Computed values

10H-ZnS [P63mc] by PBE => lattice constant a 3.848 Å, lattice constant c 31.45 Å, density 4.011 g/cm³, mean distance to the nearest neighbour 2.357 Å, shortest distance from S to its first shell of neighbours 2.357 Å, longest distance from S to its first shell of neighbours 2.361 Å; vs observed: a = 3.824, c = 31.2 Å (wurtzite 10H); ZnS (wurtzite, P63mc): density 4.102 g/cm³